near-interfacial H_i defect in an a-HfO$_2$/a-Al$_2$O$_3$ stack, z = 0.3 Å into a-Al$_2$O$_3$ (z = 0 at interface 2), nearest bonded atoms 1 O at q = +1 and 2 Hf at q = -1
functional: TASK
remark: one site in one model; shallow levels aren't counted; its depth differs with its charge
equilibrium trap charge state with E$_F$ at E$_v$ of a-HfO$_2$: 1 e
equilibrium defect charge in the n-type limit, E$_F$ = E$_C$ of amorphous HfO$_2$: -1 e

oxygen vacancy near the a-HfO$_2$/a-SiO$_2$ interface, depth in a-HfO$_2$ = 0.3 Å, relative to interface 1
functional: TASK
remark: one site in one model; shallow levels aren't counted; a lower structure may be missing
equilibrium trap charge state with E$_F$ at E$_v$ of a-HfO$_2$: 2 e
equilibrium defect charge in the n-type limit, E$_F$ = E$_C$ of amorphous HfO$_2$: 0.00 e